- gaseous ZrCp(NH2)2, name: diamido(cyclopentadienyl)zirconium: binary-encounter-Bethe (BEB) theory on G0W0 levels//ωB97X-D3(BJ) (remark: not checked against measurements) electron-impact TICS at 50 eV 23.2 Å², electron-impact TICS at 70 eV 24.1 Å², electron-impact TICS at 100 eV 23.2 Å², electron-impact TICS at 200 eV 18.2 Å², electron-impact TICS at 500 eV 10.6 Å², electron-impact TICS at 1000 eV 6.37 Å²
- gaseous MnCp2, name: bis(cyclopentadienyl)manganese: binary-encounter-Bethe (BEB) theory on G0W0 levels//ωB97X-D3(BJ) (remark: not checked against measurements; a ground state's spin is unsure) electron-impact TICS at 50 eV 27.8 Å², electron-impact TICS at 70 eV 29.3 Å², electron-impact TICS at 100 eV 28.6 Å², electron-impact TICS at 200 eV 22.9 Å², electron-impact TICS at 500 eV 13.7 Å², electron-impact TICS at 1000 eV 8.39 Å²